First-principles data

amorphous SiO2 with 4.1 F per nm², etch step (*O)SiF3 + HCl(g) → *OH + SiClF3(g) (HCl breaking the last Si-O back bond; once the site has reacted with 2 HF), at the Si that starts bonded to F at 1.56, F at 1.57, F at 1.57 and O at 1.60 Å, whose 1.60 Å bond breaks, 1.45 nm² cell
functional: r2SCAN+rVV10
remark: this method missed its lab check on barriers; one patch of a glass that a learned potential made; one site of one small amorphous model; the surface is metastable, as it has a lower form
activation barrier (from the adsorbed state): 1.34 eV
transition-state energy (relative to the separated reactants): 1.08 eV
reverse barrier (from the adsorbed products): 0.93 eV
overall barrier (largest rise from any state to a later one, desorption included): 1.34 eV

amorphous InGaO_x (In/Ga = 1/1), O atom (bonded to 1 In and 2 Ga; 2.95 Å from the defect) at an O vacancy holding two H (charge +2; as one H on metal and a hydroxyl; the missing O was bonded to 3 Ga; nearest metals Ga at 1.9 Å, Ga at 2.0 Å, Ga at 2.4 Å, In at 3.3 Å and Ga at 3.3 Å)
functional: HSE06 on r2SCAN geometries
remark: such values missed their lab check; a learned potential made the glass
quadrupole coupling C_Q of ¹⁷O: 5.86 MHz

trigonal Ta$_2$C (space group P$\bar{3}$m1), dissolved Pt, rich limits set by the pure elements or spontaneous vacancies, ignoring other compounds
functional: optB86b-vdW on r2SCAN geometries
remark: the same calculation in r2SCAN missed its lab check; this route is in doubt
equilibrium activation energy of diffusion by Ta vacancies, from its most stable site (Ta-rich): 7.27 eV
equilibrium activation energy of diffusion by Ta vacancies, from its most stable site (C-rich): 6.27 eV

the reaction SiF* → F* + Si* on Si-terminated NbSi2(10-12) precovered with 13.7 Si per nm², 1.53 nm² cell
functional: harmonic transition-state theory on rev-vdW-DF2
remark: this method missed its lab check on clean surfaces' barriers; the surface itself rearranges; the layer has a lower arrangement that the search missed
log10 of the forward rate constant in s⁻¹ (200 °C): 7.9
log10 of the forward rate constant in s⁻¹ (300 °C): 8.8
log10 of the forward rate constant in s⁻¹ (400 °C): 9.4
log10 of the backward rate constant in s⁻¹ (300 °C, per site at unit coverages): 5.5